Calculated properties

compound	system	theory	remark	electric quadrupole interaction constant C_Q(⁶⁷Zn) [MHz]	electric field gradient asymmetry parameter
low-density non-crystalline InGaZnO4 (mass density 5.24 g/cm³)	Zn atom (bonded to 4 O; 3.09 Å from the defect) at an O vacancy holding one H (charge -1; as H on metal; the missing O was bonded to 2 Ga and 1 Zn; nearest metals Ga at 1.8 Å, Ga at 1.9 Å, Zn at 2.4 Å, Zn at 3.1 Å and Zn at 3.3 Å)	r2SCAN	such values missed their lab check; a learned potential made the glass; metals trap two of the electrons, and in HSE06 such forms are almost never as stable as charge +1	28.1	0.13